DFT results

Ni₆Pt (#12) | r2SCAN meta-GGA | average Bader charge of Ni: 0.09 e | average Bader charge of Pt: -0.56 e
AgBePO4 (I-4) | r2SCAN meta-GGA | average Bader charge of Ag: 0.71 e | average Bader charge of Be: 1.78 e | average Bader charge of P: 3.89 e | average Bader charge of O: -1.60 e
RbInCl₂F₂ (#123) | r2SCAN+rVV10 | average Bader charge of Rb: 0.88 e | average Bader charge of In: 2.09 e | average Bader charge of Cl: -0.71 e | average Bader charge of F: -0.78 e
SrZn₄Ga₃ (#123) | r2SCAN meta-GGA | average Bader charge of Sr: 1.36 e | average Bader charge of Zn: -0.01 e | average Bader charge of Ga: -0.44 e
Cs₂InAs (#38) | r2SCAN+rVV10 | average Bader charge of Cs: 0.68 e | average Bader charge of In: -0.08 e | average Bader charge of As: -1.27 e
Y₃HfGa₁₂ (#123) | r2SCAN meta-GGA | average Bader charge of Y: 1.47 e | average Bader charge of Hf: 1.30 e | average Bader charge of Ga: -0.48 e
Ba₂NiGe (#160) | r2SCAN+rVV10 | average Bader charge of Ba: 0.80 e | average Bader charge of Ni: -0.58 e | average Bader charge of Ge: -1.02 e
Mg₆Pt₂Au (#71) | r2SCAN meta-GGA | average Bader charge of Mg: 1.51 e | average Bader charge of Pt: -3.20 e | average Bader charge of Au: -2.65 e
Cu₇Ag (#123) | r2SCAN meta-GGA | average Bader charge of Cu: 0.03 e | average Bader charge of Ag: -0.18 e
Zr₂Ni₂Cu (#71) | r2SCAN meta-GGA | average Bader charge of Zr: 1.42 e | average Bader charge of Ni: -1.14 e | average Bader charge of Cu: -0.57 e
ScZr2Zn6 (P6/mmm) | r2SCAN meta-GGA | average Bader charge of Sc: 1.53 e | average Bader charge of Zr: 1.36 e | average Bader charge of Zn: -0.71 e
La₂Rh₃ (#64) | r2SCAN meta-GGA | average Bader charge of La: 1.37 e | average Bader charge of Rh: -0.91 e
Ag₂HgGeTe₂Se₂ (#42) | r2SCAN+rVV10 | average Bader charge of Ag: 0.23 e | average Bader charge of Hg: 0.30 e | average Bader charge of Ge: 0.74 e | average Bader charge of Te: -0.21 e | average Bader charge of Se: -0.54 e
C₆H₂BrClI₂ (#4) | r2SCAN+rVV10 | average Bader charge of C: -0.05 e | average Bader charge of H: 0.10 e | average Bader charge of I: 0.17 e | average Bader charge of Br: -0.03 e | average Bader charge of Cl: -0.23 e
Nb₂TeSe₈ (#97) | r2SCAN+rVV10 | average Bader charge of Nb: 1.60 e | average Bader charge of Te: -0.05 e | average Bader charge of Se: -0.40 e
TlHgScBr6 (P312) | r2SCAN+rVV10 | average Bader charge of Tl: 0.73 e | average Bader charge of Hg: 0.79 e | average Bader charge of Sc: 1.93 e | average Bader charge of Br: -0.58 e